With PBEsol, we obtain for polar orthorhombic (Pca21) Hf0.75Zr0.25O2 with Ga on 6.25% of the cation sites and compensating vacancies on 1.56% of the O sites (stress-free, one Hf23Zr7Ga2O63 SQS, monodomain, 1 = long axis, 3 = polarization direction with fluorite as the nonpolar reference) (remark: not checked against measurements) an elastic constant C11 of 336 GPa, an elastic constant C22 of 376 GPa, an elastic constant C33 of 384 GPa, an elastic constant C23 of 129 GPa, an elastic constant C13 of 106 GPa and an elastic constant C12 of 132 GPa. With PBEsol, we obtain for wurtzite AlN with Sc on 29.2% of the cation sites (stress-free, one quasi-random Al34Sc14N48 cell, single domain) an elastic constant C11 of 305 GPa, an elastic constant C12 of 146 GPa, an elastic constant C13 of 130 GPa, an elastic constant C33 of 210 GPa and an elastic constant C44 of 97 GPa. Calculations on wurtzite AlN with 8.33% Mg and 8.33% Si on the cation sublattice ((0001) layer biaxially strained by +3%, one quasi-random Al40Mg4Si4N48 structure, one polar domain) with r2SCAN+rVV10 (remark: not checked against measurements) yield an elastic constant C11 of 335 GPa, an elastic constant C12 of 95 GPa, an elastic constant C13 of 105 GPa, an elastic constant C33 of 274 GPa and an elastic constant C44 of 127 GPa. With PBEsol, we obtain for wurtzite AlN with Mg on 8.33% of the cation sites and Sn on 8.33% of the cation sites (stress-free, one quasi-random Al40Mg4Sn4N48 cell, single domain) (remark: not checked against measurements) an elastic constant C11 of 341 GPa, an elastic constant C12 of 128 GPa, an elastic constant C13 of 104 GPa, an elastic constant C33 of 312 GPa and an elastic constant C44 of 99 GPa. With r2SCAN+rVV10, we obtain for Pca2₁ HfO2 with La on 6.25% and Nb on 6.25% of the cation sites ((001) layer strained biaxially by -2%, random alloy modelled by a single Hf28La2Nb2O64 SQS, no domain walls, long axis as 1 and polarization direction as 3, fluorite taken as the nonpolar reference) (remark: not checked against measurements) an elastic constant C11 of 442 GPa, an elastic constant C22 of 411 GPa, an elastic constant C33 of 412 GPa, an elastic constant C23 of 157 GPa, an elastic constant C13 of 145 GPa and an elastic constant C12 of 196 GPa. With r2SCAN+rVV10, we obtain for wurtzite-type GaN with scandium substituted on 16.7% of the cation sites ((0001) layer biaxially strained by +3%, one quasi-random Ga40Sc8N48 structure, one polar domain) (remark: not checked against measurements) an elastic constant C11 of 279 GPa, an elastic constant C12 of 106 GPa, an elastic constant C13 of 103 GPa, an elastic constant C33 of 248 GPa and an elastic constant C44 of 94 GPa. Calculations on Pca2₁ HfO2 with La on 6.25% and Mo on 3.12% of the cation sites (stress-free, one Hf29La2MoO64 SQS, monodomain, 1 = long axis, 3 = polarization direction with fluorite as the nonpolar reference) with HSE06 (remark: not checked against measurements) yield an elastic constant C11 of 258 GPa, an elastic constant C22 of 367 GPa, an elastic constant C33 of 372 GPa, an elastic constant C23 of 115 GPa, an elastic constant C13 of 72 GPa and an elastic constant C12 of 93 GPa. Calculations on wurtzite-type AlN with erbium substituted on 41.7% of the cation sites (0 GPa, Al28Er20N48 quasirandom supercell, single configuration, one polar domain) with r2SCAN+rVV10 (remark: not checked against measurements) yield an elastic constant C11 of 243 GPa, an elastic constant C12 of 129 GPa, an elastic constant C13 of 126 GPa, an elastic constant C33 of 200 GPa and an elastic constant C44 of 75 GPa. Calculations on wurtzite AlN with 16.7% Ca and 16.7% Si on the cation sublattice (0 GPa, Al32Ca8Si8N48 quasirandom supercell, single configuration, one polar domain) with r2SCAN (remark: not checked against measurements) yield an elastic constant C11 of 312 GPa, an elastic constant C12 of 127 GPa, an elastic constant C13 of 98 GPa, an elastic constant C33 of 289 GPa and an elastic constant C44 of 93 GPa. With r2SCAN+rVV10, we obtain for polar orthorhombic (Pca21) Hf0.5Zr0.5O2 with C on 3.12% of the cation sites (stress-free, one quasi-random Zr16Hf15CO64 cell, single domain, axis 1 the long one and 3 along the polarization as counted from fluorite) (remark: not checked against measurements) an elastic constant C11 of 372 GPa, an elastic constant C22 of 381 GPa, an elastic constant C33 of 383 GPa, an elastic constant C23 of 128 GPa, an elastic constant C13 of 114 GPa and an elastic constant C12 of 142 GPa. Calculations on wurtzite-type AlN with indium substituted on 8.33% of the cation sites (0 GPa, Al44In4N48 quasirandom supercell, single configuration, one polar domain) with LDA (remark: not checked against measurements) yield an elastic constant C11 of 376 GPa, an elastic constant C12 of 140 GPa, an elastic constant C13 of 111 GPa, an elastic constant C33 of 362 GPa and an elastic constant C44 of 107 GPa. Calculations on wurtzite AlN with 16.7% Zn and 16.7% Zr on the cation sublattice ((0001) layer biaxially strained by +1%, one quasi-random Al32Zn8Zr8N48 structure, one polar domain) with r2SCAN+rVV10 (remark: not checked against measurements) yield an elastic constant C11 of 304 GPa, an elastic constant C12 of 135 GPa, an elastic constant C13 of 121 GPa, an elastic constant C33 of 243 GPa and an elastic constant C44 of 98 GPa. Calculations on hafnium-doped wurtzite Al0.75Sc0.25N (6.25% of the cation sites) with 2.08% compensating cation vacancies ((0001) layer biaxially strained by -2%, one quasi-random Al32Sc12Hf3N48 structure, one polar domain) with r2SCAN (remark: not checked against measurements) yield an elastic constant C11 of 322 GPa, an elastic constant C12 of 167 GPa, an elastic constant C13 of 129 GPa, an elastic constant C33 of 248 GPa and an elastic constant C44 of 93 GPa. Calculations on wurtzite GaN with Mg on 8.33% of the cation sites and Ti on 8.33% of the cation sites ((0001) film at -2% biaxial strain, one quasi-random Ga40Mg4Ti4N48 cell, single domain) with PBEsol (remark: not checked against measurements) yield an elastic constant C11 of 340 GPa, an elastic constant C12 of 154 GPa, an elastic constant C13 of 109 GPa, an elastic constant C33 of 364 GPa and an elastic constant C44 of 76 GPa. With LDA, we obtain for polar orthorhombic (Pca21) Hf0.5Zr0.5O2 with uncompensated vacancies on 4.69% of the O sites (stress-free, one quasi-random Hf16Zr16O61 cell, single domain, axis 1 the long one and 3 along the polarization as counted from fluorite) (remark: not checked against measurements) an elastic constant C11 of 398 GPa, an elastic constant C22 of 378 GPa, an elastic constant C33 of 319 GPa, an elastic constant C23 of 124 GPa, an elastic constant C13 of 126 GPa and an elastic constant C12 of 170 GPa. With r2SCAN+rVV10, we obtain for Hf0.5Zr0.5O2 in space group Pca2₁ (No. 29) ((011) layer strained biaxially by -3%, random alloy modelled by a single Hf16Zr16O64 SQS, no domain walls, long axis as 1 and polarization direction as 3, fluorite taken as the nonpolar reference) (remark: not checked against measurements) an elastic constant C11 of 471 GPa, an elastic constant C22 of 452 GPa, an elastic constant C33 of 410 GPa, an elastic constant C23 of 152 GPa, an elastic constant C13 of 153 GPa and an elastic constant C12 of 199 GPa. Calculations on wurtzite GaN with 16.7% Li and 16.7% Nb on the cation sublattice (0 GPa, Ga32Li8Nb8N48 quasirandom supercell, single configuration, one polar domain) with r2SCAN (remark: not checked against measurements; the gap is narrow, which makes responses unsure) yield an elastic constant C11 of 246 GPa, an elastic constant C12 of 109 GPa, an elastic constant C13 of 81 GPa, an elastic constant C33 of 195 GPa and an elastic constant C44 of 71 GPa. Calculations on polar orthorhombic (Pca21) Hf0.5Zr0.5O2 with Y on 18.8% of the cation sites and compensating vacancies on 4.69% of the O sites (stress-free, one Hf13Zr13Y6O61 SQS, monodomain, 1 = long axis, 3 = polarization direction with fluorite as the nonpolar reference) with LDA (remark: not checked against measurements; the polar phase is strongly distorted; a more distorted form of the stress-free polar phase is lower) yield an elastic constant C11 of 319 GPa, an elastic constant C22 of 392 GPa, an elastic constant C33 of 374 GPa, an elastic constant C23 of 135 GPa, an elastic constant C13 of 108 GPa and an elastic constant C12 of 141 GPa. Calculations on polar orthorhombic (Pca21) ZrO2 with Ce on 6.25% of the cation sites (stress-free, one Zr30Ce2O64 SQS, monodomain, 1 = long axis, 3 = polarization direction with fluorite as the nonpolar reference) with r2SCAN (remark: not checked against measurements) yield an elastic constant C11 of 341 GPa, an elastic constant C22 of 380 GPa, an elastic constant C33 of 373 GPa, an elastic constant C23 of 128 GPa, an elastic constant C13 of 104 GPa and an elastic constant C12 of 134 GPa. Calculations on wurtzite Al0.67Sc0.33N with 4.17% Mg and 4.17% Si on the cation sublattice (0 GPa, Al28Sc16Si2Mg2N48 quasirandom supercell, single configuration, one polar domain) with r2SCAN (remark: not checked against measurements) yield an elastic constant C11 of 304 GPa, an elastic constant C12 of 143 GPa, an elastic constant C13 of 129 GPa, an elastic constant C33 of 209 GPa and an elastic constant C44 of 99 GPa. Calculations on silicon-doped wurtzite AlN (6.25% of the cation sites) with 2.08% compensating cation vacancies ((0001) layer biaxially strained by +1%, one quasi-random Al44Si3N48 structure, one polar domain) with PBEsol (remark: not checked against measurements) yield an elastic constant C11 of 350 GPa, an elastic constant C12 of 118 GPa, an elastic constant C13 of 102 GPa, an elastic constant C33 of 315 GPa and an elastic constant C44 of 111 GPa. With PBEsol, we obtain for wurtzite-type Al0.75Sc0.25N with lutetium substituted on 2.08% of the cation sites (0 GPa, Al35Sc12LuN48 quasirandom supercell, single configuration, one polar domain) (remark: not checked against measurements) an elastic constant C11 of 306 GPa, an elastic constant C12 of 144 GPa, an elastic constant C13 of 128 GPa, an elastic constant C33 of 221 GPa and an elastic constant C44 of 96 GPa. With PBEsol, we obtain for wurtzite-type ZnO with beryllium substituted on 50% of the cation sites (0 GPa, Zn24Be24O48 quasirandom supercell, single configuration, one polar domain) (remark: not checked against measurements) an elastic constant C11 of 267 GPa, an elastic constant C12 of 127 GPa, an elastic constant C13 of 113 GPa, an elastic constant C33 of 275 GPa and an elastic constant C44 of 65 GPa. With LDA, we obtain for wurtzite Al0.75Sc0.25N with 4.17% Zn and 4.17% Zr on the cation sublattice (0 GPa, Al32Sc12Zr2Zn2N48 quasirandom supercell, single configuration, one polar domain) (remark: not checked against measurements) an elastic constant C11 of 311 GPa, an elastic constant C12 of 155 GPa, an elastic constant C13 of 139 GPa, an elastic constant C33 of 209 GPa and an elastic constant C44 of 95 GPa.